Simulation summary

α-quartz silica [P3221]
functional: r²SCAN
lattice parameter along the a axis: 4.921 angstrom
c-axis length: 5.416 angstrom
observed: a = 4.914, c = 5.405 Å (α-quartz)

Cu2PbO3 [Cmmm]
functional: GGA-PBEsol
remark: doubtful: it relaxed to a cell whose proportions differ from the given one's by over 8%
volume: 13 Å^3/atom

Sn2Pb5Se2Te5 [Cm], Sb-on-Pb substitution (Sb_Pb) (site 5 of 5), sublattice concentration 1/15
functional: GGA-PBEsol
calculated E_gap (HOMO-LUMO): 0.000 eV

Al3GaIn3N7 [Cm]
functional: r²SCAN
volume: 13 Å^3/atom

Al2Ni3PdHf2(11-20) surface [P3m1], 8.2-Å-thick slab
functional: HSE
E_vac − EF: 4.4 eV

AgV2O6(100) surface [P-1], 10.4-Å-thick slab
functional: HSE
remark: doubtful
electron affinity: 6.2 eV

Ni3CuSn3 [Cm], (010) surface, 6.1 Å film
functional: HSE
calculated band gap: 0.0 eV

MoSSe [R3m], sheet, 4 layers
functional: DFT-LDA
remark: doubtful
ionisation energy: 4.8 eV

Ta5Mo4 [P-3m1], Nb substituting for Ta (site 3 of 3), 1 in 20
functional: r²SCAN
lattice parameter along the a axis: 4.562 angstrom
c-axis length: 8.383 angstrom
mean distance between the dopant and its 14 nearest neighbours: 2.988 angstrom
change in average atomic volume: -0.006 %

Co2PdPt3Si6 [Pmm2]
functional: optB86b-vdW
density of states N(E) averaged over approximately EF ± 0.4 eV: 0.297 states/eV per atom

ordered Hg0.75Zn0.25Te [Amm2], neutral missing Zn atom (V_Zn), cell size N_atoms = 32
functional: HSE
calculated largest Eg near the Fermi energy: 0.498 eV
calculated E_gap (HOMO-LUMO): 0.000 eV

NiPdCo2 [P-6m2]
functional: r²SCAN
density of states N(E) averaged over approximately EF ± 0.2 eV: 1.000 states/eV per atom
spin polarization P close to the Fermi level: -71.50 %
highest spin moment of any atom: 2.080 μB